With r²SCAN+rVV10, we obtain for the (112) surface plane of orthorhombic Ga₄Ho₃ [Immm] a surface formation energy of 1.35 J m-2.

With r2SCAN meta-GGA, we obtain for Cd2ZnS3 [Cmc21] a Debye velocity vD of 2.43 km/s, a fastest elastic wave speed in any crystal direction of 4.83 km/s, a minimum acoustic velocity v_min over all propagation directions of 2.01 km/s, a polycrystalline acoustic impedance of 20.9 MRayl and a minimum lattice thermal conductivity at room temperature (Cahill model) of 0.57 W/m-K.

Calculations on the (112̄1) surface plane of hexagonal Mn₃LuB₂ [P6/mmm] with r2SCAN meta-GGA yield a vacuum work function of 3.91 eV.

Calculations on monoclinic Ti₂Ga₂O₇ [C2/m] with r²SCAN+U yield a formation energy per atom of -2.67 eV per atom.